Computed values

Within r²SCAN, an O atom (bonded to 1 In and 2 Ga at 1.88 to 2.18 Å) in amorphous InGaZnO4 of low density (5.53 g/cm³) (defect-free, quenched sample 6) (remark: such values missed their lab check; a learned potential made the glass) is found to have a NQCC C_Q for ¹⁷O of 3.97 MHz and an EFG asymmetry parameter η of 0.69.
Within r2SCAN ΔSCF on r2SCAN+rVV10 geometries, a surface O atom (bonded to Si, and to C of the adsorbate; 2.2 Å below the adsorbate-free surface's top heavy atom) beside reacted MeCHO (inserted into a surface Si-O bond) on amorphous SiO2 bearing 4.1 OH groups per square nanometer (coverage 0.69 per nm²) (remark: its lab check passed, but had no case like this; one small patch, and a learned potential made the glass; the surface is metastable, as it has a lower form; other products may be lower) is found to have a BE(O 1s) relative to E_vac of the surface prior to adsorption (single-line experimental calibration) of 538.16 eV, an O 1s chemical shift referenced to the substrate's own O 1s line of -0.04 eV, a ΔBE_initial(O 1s) vs. substrate peak of 0.04 eV and a final-state relaxation term in BE(O 1s) − BE(substrate O 1s) of -0.08 eV.
Within RPBE ΔSCF on r2SCAN+rVV10 geometries, a C atom (bonded to 3 C and Pt) of intact adsorbed Pt(MeCp)Me3 on bare Ir(111) (coverage 0.98 per nm²) (remark: not checked against measurements) is found to have a core-level C 1s binding-energy shift (relative to C bonded to 3 C and Pt in gaseous Pt(MeCp)Me3, after adding the adsorbate-free surface's work function) of -0.58 eV.
LuRuB2 (space group Pnma) (r2SCAN structure, axes b < a < c) was studied in r2SCAN with spin–orbit coupling, where its resistivity–mean free path product for transport along a, constant-λ approximation equals 25.1 ×10⁻¹⁶ Ω m², its b-axis ρ₀λ figure of merit in the constant-mean-free-path approximation equals 22.0 ×10⁻¹⁶ Ω m², its ρ₀λ product along c (constant mean free path approximation) equals 25.5 ×10⁻¹⁶ Ω m² and its resistivity scaling figure of merit ρλ (constant-λ approximation, from orientation-averaged σ) equals 24.1 ×10⁻¹⁶ Ω m².
gaseous InH2F (name: fluorodihydridoindium) was studied in ωB97X-D3(BJ), where its harmonic wave number ν̃ of vibration 1 of 6 in order of increasing energy equals 416 cm^-1, its harmonic wave number ν̃ of vibration 2 of 6 in order of increasing energy equals 551 cm^-1, its harmonic wave number ν̃ of vibration 3 of 6 in order of increasing energy equals 566 cm^-1, its harmonic wave number ν̃ of vibration 4 of 6 in order of increasing energy equals 611 cm^-1, its harmonic wave number ν̃ of vibration 5 of 6 in order of increasing energy equals 1925 cm^-1 and its harmonic wave number ν̃ of vibration 6 of 6 in order of increasing energy equals 1926 cm^-1.
the reaction Rh(hfac)* → Rh* + hfac* on Rh(211) (hfac: hexafluoroacetylacetonate) was studied in rev-vdW-DF2 (remark: this method missed its lab check; the barrier may be too low, as DFT didn't follow the whole path; the saddle is mainly another motion than the bond's breaking), where its activation barrier relative to the adsorbed reactant equals 0.74 eV.
Within RPBE//rev-vdW-DF2, CH2NH2* → CH2NH* + H* on Al/Sc-terminated Al3Sc(111) is found to have an activation barrier relative to the adsorbed reactant of 1.25 eV.
Within B2GP-PLYP-D3(BJ)//ωB97X-D3(BJ), the gas-phase dissociative ionization e⁻ + AlCl2(NCO) → AlCl2 + NCO⁺ + 2 e⁻ (remark: not checked against measurements) is found to have a minimum energy thermochemically required for the reaction at 0 K of 16.98 eV.
Within PBE0-D3(BJ)//ωB97X-D3(BJ), gas-phase CF3CF2CHF2 fragmentation yielding CHF2CF2 and CF3 (parent molecule: 1,1,1,2,2,3,3-heptafluoropropane) (remark: not checked against measurements) is found to have a bond dissociation energy D_0 of 3.73 eV.
the gas-phase reaction TeH(SH) → Te + H2S was studied in CCSD(T)//PBE0-D3(BJ) (remark: not checked against measurements; spin-orbit coupling is treated only roughly), where its reaction enthalpy ΔHr at T = 298 K equals 102.9 kJ/mol.
gaseous Ga(NH2)3 (name: triamidogallium) was studied in ωB97M-V//ωB97X-D3(BJ), where its cation energy change on optimisation from the neutral molecule's geometry equals -0.43 eV.
polar orthorhombic HfO2 (space group 29) with cation-site Ba at 3.12% and compensating O vacancies on 1.56% of the O sublattice ((111) film at 0% biaxial strain, one quasi-random Hf31BaO63 cell) was studied in r2SCAN+rVV10 (remark: not checked against measurements), where its ⟨ε^S⟩, static relative permittivity equals 21.2, its film k value (static, out-of-plane, fixed strain) equals 21.4, its mean electronic dielectric constant equals 4.71, its static dielectric constant along the long a axis at fixed strain equals 19.2, its static dielectric tensor component ε22 at constant strain equals 22.3 and its static relative permittivity εr along the polar c-axis at constant strain equals 22.2.
Cu(110) slab, initially bare, with F surface coverage of 1.4 atoms per square nanometre (0.72 nm² cell) was studied in r2SCAN+rVV10, where its mean net atomic charge (Bader) of added F with 2 Cu neighbors equals -0.72 e and its mean length of the F-Cu bonds formed by added F with Cu coordination number 2 equals 1.929 Å.
Within PBEsol ΔSCF on r2SCAN+rVV10 geometries, a surface Hf atom (bonded to 6 O, and to Co of the adsorbate; 1.6 Å below the adsorbate-free surface's top heavy atom) beside intact adsorbed CoCp(CO)2 on hydroxylated monoclinic HfO2(-111), with 2.3 terminal OH and 2.3 bridging OH per nm² (coverage 0.76 per nm²) (remark: its lab check passed, but had no case like this; a bond of the surface opens; less sure, as electrons probably drifted into a level that the hole pulls down; less sure for a transition metal in a compound) is found to have a Hf 4f7/2 chemical shift referenced to the substrate's own Hf 4f7/2 line of 0.06 eV.
As on Sr's site in cubic SrTiO3 (space group Pm-3m) (in the growth that favours it most, with chemical potentials relative to the elements of 0 eV for As and -5.09 eV for Sr) was studied in r2SCAN with HSE06 band edges + a hydrogenic model with r2SCAN's band mass (remark: not checked against measurements), where its formation energy in the 0 charge state with the Fermi level at the valence band maximum equals 1.54 eV.
Within ωB97M-V//ωB97X-D3(BJ), gaseous [ZnCl2]2 (name: zinc dichloride dimer) is found to have a zinc 4s content of the orbital containing the added electron in the rearranged negative ion of 62 %, a chlorine 3p content of the orbital containing the added electron in the rearranged negative ion of 23 %, a weight of the added electron's orbital outside the occupied free-atom shells after rearrangement of the anion of 13 % and an rms radius of the added electron's orbital after rearrangement of the anion of 2.0 Å.
Hf0.5Zr0.5O2 in the polar orthorhombic Pca2_1 structure with Y replacing 6.25% and Ga replacing 6.25% of the cations, charge-balanced by vacancies on 3.12% of the O sites (stress-free, one quasi-random Hf14Zr14Y2Ga2O62 cell, uniform polarization reversal with oxygen crossing the cation planes, through Pbcm) was studied in PBEsol (remark: not checked against measurements), where its barrier height for polarization switching equals 143.3 meV per formula unit, its relative energy of the reversed state (initial state = 0, dopants not redistributed) equals 45.2 meV per formula unit and its spontaneous polarization Ps (half the switched charge along c) equals 70.8 μC/cm2.
The reaction [C2H5O]* + MoO2Cl2 → Cl* + [C2H5O]MoO2Cl at a full inhibitor layer of ethanol (bound by EtOH + OH* → C2H5O* + H2O; 3.4 per nm²), less one molecule per cell, on amorphous WO3 with 4.1 OH per nm² (a model of tungsten's native oxide) (1.46 nm² cell) was studied in rev-vdW-DF2//r2SCAN+rVV10 (remark: not checked against measurements; one patch of a glass that a learned potential made), where its energy of the adsorbed products relative to the separated reactants equals -0.33 eV and its reaction energy from the separated reactants to the separated products equals 0.31 eV.
interstitially incorporated Ti in amorphous Ti42C17N41 (relaxed from the largest voids, mean over sites) was studied in r²SCAN (remark: a learned potential made the glass), where its net atomic charge of Ti at its resting site from Bader analysis equals 1.85 e, its Bader volume of Ti at its equilibrium site equals 8.9 Å³, its local magnetic moment of Ti in the relaxed position equals 0.0 Bohr magnetons and its minimum interatomic distance to Ti at its resting site equals 1.96 Å.
Within r2SCAN+rVV10, the reaction SiH2Cl2(g) → SiHCl2* + H* (dissociative adsorption) at two neighbouring top atoms (bare C and bare C) on otherwise H-covered (000-1) surface of 4H-SiC (0.98 nm² cell) (remark: not checked against measurements) is found to have a binding energy before reaction (negative if bound) of -0.38 eV and an energy change on going from the separated reactants to the product of -4.46 eV.
the Σ3 (441)/(225)[1-10] asymmetric tilt grain boundary in diamond-cubic Si was studied in HSE06 (remark: not checked against measurements), where its ideal work of separation equals 2.98 J/m^2.
Within B3LYP-D4/C-PCM with no outer waters, aqueous [Zn(C2H8N2)(OH)(H2O)2]⁺ (distorted trigonal bipyramidal, singlet, ligand bound by 2 amine N; ligand, in any protonation state: ethylenediamine) is found to have a shortest bond length from Zn to the ligand's amine N of 2.095 Å, a longest bond length from Zn to the ligand's amine N of 2.161 Å, a Zn–OH bond length of 1.923 Å, a min. Zn–water bond length of 2.133 Å and a longest Zn–O(H2O) bond of 2.314 Å.
Within r2SCAN+rVV10//rev-vdW-DF2, an adlayer of CH3O on Al/Rh-terminated RhAl(110) (1.01 nm² cell) (remark: not checked against measurements; the surface itself rearranges) is found to have an adlayer energy of formation normalized per adsorbate, 7.9 adsorbates per nm², reference gases CH4, H2O and H2 of 0.42 eV, an adlayer energy of formation normalized per adsorbate, 8.9 adsorbates per nm², reference gases CH4, H2O and H2 of 0.48 eV and an adlayer energy of formation normalized per adsorbate, 9.9 adsorbates per nm², reference gases CH4, H2O and H2 of 0.58 eV.
a substrate-free ZrO2 film with a thickness of 8 cation layers, cut parallel to the (101) plane of the polar Pca21 crystal (polar axis c, 1×2 cell, with 1 × (F⁻ added on the positive face and O replaced by F on the negative face) per 74 Å² cell) was studied in one-shot HSE06 on r2SCAN+rVV10 orbitals and geometries (remark: not checked against measurements; includes the effect of the field from its faces' net charge), where its slab excess energy over the bulk crystal and isolated HF and H2O at 0 K, divided by the combined area of both faces equals 1.243 J/m^2, its formation energy relative to bulk monoclinic P21/c and gas-phase HF and H2O at 0 K equals 422.0 meV per cation and its E(modified film + released H2O) − E(bare film + consumed HF), per pair of charges added to the faces equals -4.973 eV.